Calculated properties

r2SCAN on HSE06 geometries gives C on N's site next to O on N's site in wurtzite AlN (P63mc) (charge +1, spin 1/2, about C1 symmetry, nucleus: Al with 3 N at 1.88 to 1.90 Å and 1 C at 1.95 Å, 1.95 Å from the atom with the most spin) a quadrupole coupling eQVzz/h of ²⁷Al of 3.54 MHz and a net spin on the atom (in its Voronoi cell) of 0.003 electrons.
HSE06 gives the Ta_Al defect in α-aluminum oxide (charge -1, spin 3/2, about C3 symmetry, nucleus: Al with 6 O at 1.79 to 2.01 Å, 3.24 Å from the atom with the most spin, mean of 3 alike) a quadrupole coupling eQVzz/h of ²⁷Al of -5.19 MHz, a field-gradient asymmetry η of 0.60, a net spin on the atom (in its Voronoi cell) of 0.008 electrons, a net s spin on the atom (in its PAW sphere) of 0.001 electrons, a net p spin on the atom (in its PAW sphere) of 0.001 electrons and a net d spin on the atom (in its PAW sphere) of 0.002 electrons.